When InNbO₂F₂ (space group No. 33) is calculated with HSE, the formation enthalpy is -2.52 eV per atom.